Computed values

Compound & Case & Method & Remark & Result \\
\hline
α-cristobalite SiO$_{2}$(101) with a single-silanol density of 4.9 nm⁻² & band of the twist of SiH2 bonded to I and O (mixed with the rock of SiH2 bonded to I and O; one mode per cell) at the reacting site after the step O-H* + SiH2I2 → O-SiH2I* + HI, supercell cross-section 1.6 nm² & PBEsol & such values missed their lab check in r2SCAN+rVV10; the product may have lower forms & ν̃_harm 690 cm^-1 \\
Si(100)-(2×1) with the dangling bond of each dimer atom saturated by H & band of the umbrella of CH3 bonded to Al (2 modes per cell) at the reacting site after the step Si-H* + AlMe3 → Si-AlMe2* + CH4, supercell cross-section 1.2 nm² & r²SCAN+rVV10 & the product may have lower forms & ω$_{harm}$ (intensity-weighted mean) 1200 cm^-1; harmonic freq. (deuterated, H → D) 943 cm^-1 \\